HSE06 hybrid DFT predicts that an O vacancy with added N near the HfO2/GaN(0001) interface (depth 0.8 Å in a-HfO2 from interface 1 with the Ga face (0001) of GaN) (remark: one site in one model) has a net spin moment of the cell at charge +2 of 1 Bohr magnetons, a nearest-neighbour distance of the N atom (N–O), q = +2 of 1.316 Å, a Q(N) from IAO analysis, charge state +2 of -0.37 e and a peak single-atom spin from Hirshfeld population analysis, on N, in the +2 charge state of 0.44 Bohr magnetons. LAK on r2SCAN geometries predicts that an O atom (bonded to 3 In at 2.08 to 2.15 Å) in amorphous phase of In-Ga-Zn-O with 1:2:1 cation stoichiometry (pristine, quenched model 6) (remark: such values missed their lab check; a learned potential made the glass) has a ¹⁷O quadrupolar coupling constant C_Q of 4.15 MHz. rev-vdW-DF2 gives the reaction Al(CH3CH(CH2)CH3)2(MeCp)* → Al(CH3CH(CH2)CH3)2* + (MeCp)* on Al-terminated D023-ZrAl3(110) (remark: this method missed its lab check) a barrier height from the adsorbed reactant to the transition state of 0.18 eV and a transition-state energy referenced to the vapor-phase reactant of -1.17 eV. ωB97X-D3(BJ) predicts that the metathesis reaction TaH3F2 + SiH4 → TaH4F + SiH3F in the gas phase has an entropy of the singlet transition state relative to the separated reactants at 298 K and 1 bar of -150.8 J/(mol K) and a zero-point energy of the singlet transition state relative to the separated reactants of 12.3 kJ/mol. optB88-vdW//rev-vdW-DF2 gives the dissociation of adsorbed H2O into adsorbed OH and H on Cl-precovered Mo(321) (7.2 Cl atoms per nm²) (periodic surface cell of 1.11 square nanometres) (remark: not checked against measurements) a reaction energy at infinite separation of the adsorbed species of -1.27 eV. LAK on r2SCAN geometries predicts that MgZnO2 (Pmc21) with W on 6.25% of the Mg sites (1.3×10²¹ cm⁻³) (ordered alloy, periodic array of neutral dopants, at the undoped r2SCAN lattice, site symmetry m, no spin-orbit coupling) (remark: not checked against measurements; another form is close in energy, and other methods may prefer it) has a mean energy of the majority-spin W d level in the conduction band above the valence band edge of 4.86 eV, a lower edge of the majority-spin W d band in the conduction band relative to the VBM of 4.69 eV, a top of the majority-spin W d level in the conduction band above the valence band edge of 5.22 eV, a fractional occupation of the majority-spin W d level in the CB of 0.0 % and a localisation on the W atom of the majority-spin W d band in the conduction band of 58 %. DLPNO-CCSD(T)/CBS//B3LYP-D4 plus ωB97M-V/SMD solvation gives the aqueous cleavage of the Si-O bond of Si(NH2)(OH)2-OSiH3 (a cluster model of silicon oxynitride) by HO2⁻ (keeping its O-O bond) (associative alternative to the lowest reaction path identified, at 1 M etchant with 3 more explicit waters) (remark: this method missed its lab check) an activation free energy at 25 °C (largest rise from the reactants or any earlier minimum) of 53.7 kJ/mol. transition-state theory with Eckart tunneling on ωB97M-V//ωB97X-D3(BJ) predicts that the protonolysis reaction Al(C2H5)Cl2(g) + HCl(g) → AlCl3(g) + C2H6(g) (remark: this method missed its lab check on rates) has a log10 k at 100 °C (high-pressure limit, k in cm³ molecule⁻¹ s⁻¹) of -15.3, a log10 k at 200 °C (high-pressure limit, k in cm³ molecule⁻¹ s⁻¹) of -14.9, a log10 k at 300 °C (high-pressure limit, k in cm³ molecule⁻¹ s⁻¹) of -14.6 and a log10 k at 400 °C (high-pressure limit, k in cm³ molecule⁻¹ s⁻¹) of -14.4. r2SCAN with HSE06 band edges predicts that S-site Se in cubic ZnS (each chemical potential set to the energy per atom of the pure element) (remark: not checked against measurements) has a formation energy with the Fermi level at midgap of 0.34 eV and a q minimizing the formation energy E_f(q) at EF = Eg/2 above the VBM of 0.00 e. PBEsol on r2SCAN geometries predicts that lithium impurity atoms dissolved in ZrC (#225) (element-rich limits at μi = μi(pure element) or where a vacancy formation energy reaches zero, other compounds neglected) (remark: the same calculation in r2SCAN missed its lab check) has a Zr-rich equilibrium activation enthalpy of diffusion via V_Zr, with its most stable site as the zero of energy of 11.61 eV and an activation energy for Zr-vacancy-mediated diffusion at equilibrium under C-rich conditions, referenced to the most stable site of 9.67 eV. PBE0-D3(BJ)//ωB97X-D3(BJ) gives the metathesis reaction NbI5 + SiCl4 → NbClI4 + SiCl3I in the gas phase (remark: not checked against measurements) a H(TS) − H(separated reactants) at 298 K on the singlet (S = 0) surface of 85.2 kJ/mol. r2SCAN+rVV10 predicts that rock salt AlN with In on 8.33% of the cation sites and Gd on 8.33% of the cation sites (stress-free, one quasi-random Al40In4Gd4N48 cell) (remark: not checked against measurements) has a lattice constant a of 4.208 Å. TASK predicts that a Ge vacancy near the interface of SiO2 on relaxed Si0.25Ge0.75(001) (4.7 Å into the Si0.25Ge0.75 from interface 2, at a site bonded to 3 Ge + 1 Si) (remark: one site in one model; one charge is only metastable; a nearby site is lower; a lower state of another sort isn't counted; includes a wider rearrangement of the stack; the carrier is trapped on other atoms nearby; the same calculation in HSE06 missed its lab check) has a defect transition level (+1/0) above EV of Si0.25Ge0.75 of -0.48 eV. r2SCAN+rVV10//rev-vdW-DF2 gives Al–CH3 bond scission in adsorbed Al(Me-amd)(CH3) on Cu(111), giving Al(Me-amd)* + CH3* (Me-amd: N,N'-dimethylacetamidinate) (remark: the same calculation in rev-vdW-DF2 missed its lab check) a barrier height from the adsorbed reactant to the transition state of 0.87 eV. r2SCAN meta-GGA predicts that a Ga atom (bonded to 4 O; 3.60 Å from the defect) at an O vacancy holding two H (charge +2; as one H on metal and a hydroxyl; the missing O was bonded to 2 Ga and 1 Zn; nearest metals Ga at 1.7 Å, Zn at 2.0 Å, Ga at 2.9 Å, Zn at 3.0 Å and Ga at 3.3 Å) in amorphous Ga-Zn mixed oxide with a molar Ga-to-Zn ratio of 1:5 (remark: such values missed their lab check; a learned potential made the glass) has a ⁷¹Ga QCC (C_Q) of -10.4 MHz and an electric field gradient asymmetry parameter of 0.81. G0W0@ωB97X-D3(BJ)//ωB97X-D3(BJ) predicts that gaseous GaHMe (name: hydrido(methyl)gallium) (remark: not checked against measurements) has an ionization energy of occupied level 7, counted from the highest, degenerate levels grouped of 14.6 eV, an ionization energy of occupied level 8, counted from the highest, degenerate levels grouped of 22.2 eV and an ionization energy of occupied level 9, counted from the highest, degenerate levels grouped of 26.1 eV. LAK on r2SCAN geometries gives a Ga atom (bonded to 4 O at 1.82 to 1.88 Å) in amorphous phase of In-Ga-Zn-O with 10:1:1 cation stoichiometry (pristine, quenched model 6) (remark: such values missed their lab check; a learned potential made the glass) a ⁷¹Ga QCC (C_Q) of 12.1 MHz. r2SCAN meta-GGA predicts that Si-doped AlSb (F-43m, 6.25% of Sb sites substituted, 1.1×10²¹ cm⁻³) (periodic doping with neutral atoms, cell held at the pristine r2SCAN+rVV10 size and shape) (remark: not checked against measurements) has an average relative lattice constant change expected on relaxing the supercell of -0.499 %, a lattice strain Δa/a0 normalised by the number of dopant atoms per unit volume of -4.66 Å³ and a computed shift in band-gap energy when only the dopants' lattice strain is included of -0.021 eV. r2SCAN+rVV10 predicts that the reaction O-H* + AlMe3 → O-AlMe2* + CH4 (first ligand exchange) on α-quartz SiO2(10-10) at a vicinal silanol density of 7.6 nm⁻² (1.31 nm² simulation cell) has a QTAIM (Bader) charge of the reacting H atom at the transition state of 0.47 e, a QTAIM (Bader) charge of the reacting Al atom at the transition state of 2.43 e and a QTAIM (Bader) charge of the reacting C atom at the transition state of -0.66 e. r2SCAN on r2SCAN+rVV10 geometries gives a surface Hf atom (bonded to 6 O, and to N of the adsorbate; 1.5 Å below the adsorbate-free surface's top heavy atom; one of 2 alike) beside intact adsorbed Mo(NtBu)2(NMe2)2 on hydroxylated monoclinic HfO2(-111) surface (2.3 terminal OH/nm², 2.3 bridging OH/nm²) (0.57 nm⁻² coverage) an atoms-in-molecules (AIM) charge on Hf in the ground state of 2.65 e, a Bader charge on Hf in the core-hole state, including the charge of the hole of 2.77 e and a spread of initial-state Hf 4f7/2 binding-energy shifts over like sites (maximum minus minimum) of 0.23 eV. PBE0-D3(BJ)//ωB97X-D3(BJ) gives gas-phase abstraction from Hf(CH3O)4 by atomic fluorine to form Hf(CH3O)3(HCHO) and HF (remark: the same calculation in ωB97M-V missed its lab check on transition metals' reaction enthalpies) a reaction enthalpy ΔHr (298 K) of -170.9 kJ/mol. HSE06 on r2SCAN geometries predicts that an O atom (bonded to 1 Ga and 3 Zn; 3.59 Å from the defect) at interstitial H (charge -1; as a hydroxyl; nearest metals Ga at 2.3 Å, Ga at 2.4 Å, In at 2.8 Å, In at 2.8 Å and Zn at 2.9 Å) in amorphous In-Ga-Zn oxide (In:Ga:Zn = 1:1:2) (remark: such values missed their lab check; a learned potential made the glass; it may ionize in a larger cell; metals trap two of the electrons, and in HSE06 such forms are almost never as stable as charge +1; includes a lasting rearrangement of the glass) has a ¹⁷O quadrupolar coupling constant C_Q of 2.21 MHz. DD-r2SCAN gives a N vacancy complexed with N-site P in GaN (spin state with total moment 0 μB for defect charge +1 and 1 μB for defect charge 0, metastable form of the defect at charge +1) (remark: such values missed their lab check) a Franck–Condon shift dFC in charge state +1, from the geometry of charge state 0 of 0.80 eV, a Huang-Rhys parameter for charge state +1, from the relaxed geometry of charge state 0 of 29, an effective vibrational energy ħΩ of the charge +1 state along the +1/0 configuration coordinate of 24 meV, a Franck–Condon shift dFC in charge state 0, from the geometry of charge state +1 of 0.77 eV, a Huang-Rhys parameter for charge state 0, from the relaxed geometry of charge state +1 of 27 and an effective vibrational energy ħΩ of the charge 0 state along the +1/0 configuration coordinate of 25 meV. PBEsol ΔSCF on r2SCAN geometries gives Al-site Si complexed with As-site O in AlAs (charge 0, atom: Si with 3 As at 2.44 Å, part of the defect) (remark: such values missed their lab check; one k-point can split like atoms by about 0.3 eV; the frozen core may make Si's shifts 10 to 20% too large) a Si 2p BE shift referenced to the silicon-on-aluminum defect with charge +1 of -1.44 eV.